crystal	symmetry	functional	result	experimental value
Ru2SrGeB	F222, orthorhombic	DFT-PBE	density 6.77 g/cm³; energy above competing phases 77 meV/atom; cohesive energy 5.36 eV/atom; states at Fermi level 0.38 per eV per atom	-
rock-salt CsCl	Fm-3m	r2SCAN+rVV10	density 3.37 g/cm³; cohesive energy 3.35 eV/atom	density = 3.23 g/cm³ (halite type, high-temperature phase); CsCl (Pm-3m): cohesive energy = 3.27 eV per atom
CuBr2Cl4	C2/m	DFT-PBE	density 2.03 g/cm³; energy above competing phases 49 meV/atom; cohesive energy 1.96 eV/atom	-
potassium bromate	R3m, rhombohedral	DFT-PBE	density 2.96 g/cm³; energy above competing phases 87 meV/atom; cohesive energy 2.95 eV/atom	density = 3.27 g/cm³ (hexagonal, 298 K)
Tl2AgSbSe4	C2/c	r2SCAN+rVV10	density 7.89 g/cm³; energy above competing phases 16 meV/atom; cohesive energy 2.98 eV/atom; states at Fermi level 0.42 per eV per atom	-
Mg2H(BH4)3	R32	DFT-r2SCAN	density 0.57 g/cm³; energy above competing phases 14 meV/atom; cohesive energy 3.15 eV/atom	-
CrAlTlF7	Pc, monoclinic	r2SCAN+rVV10	density 5.47 g/cm³; energy above competing phases 7 meV/atom; cohesive energy 4.83 eV/atom	-
Mn3(BO3)2	Pnnm	DFT-r2SCAN	density 4.12 g/cm³; energy above competing phases -1 meV/atom; cohesive energy 5.81 eV/atom	density = 3.98 g/cm³ (jimboite, measured specific gravity)